{"formula": "rhombohedral CuMoF6", "sg": "R-3", "xc": "DFT-PBEsol", "a-axis length [Å]": 5.073, "lattice constant c [Å]": 14.05, "crystallographic density Dx [g cm⁻³]": 4.350, "⟨dNN⟩ [Å]": 1.936}
{"formula": "rhombohedral PtPd3Ga4", "sg": "R3", "xc": "DFT-r2SCAN", "a-axis length [Å]": 6.960, "lattice constant c [Å]": 8.466, "crystallographic density Dx [g cm⁻³]": 11.13, "⟨dNN⟩ [Å]": 2.549}